Computed values

According to r²SCAN+rVV10, PuK3P2S8 (space group No. 14) has a hole mass (along a) of 6.9 m_e.
According to r2SCAN meta-GGA, SrN2 (space group No. 136) has a hole mass (in the ab plane) of 1.6 m_e and a hole mass (along c) of 3.8 m_e.